{"formula": "orthorhombic Ba2SrSn3O9", "sg": "Cmmm, no. 65", "xc": "PBE0", "theoretical direct band gap [eV]": 3.607}
{"formula": "K2SiAs2", "sg": "Ibam", "xc": "DD-r2SCANH", "theoretical direct band gap [eV]": 2.452}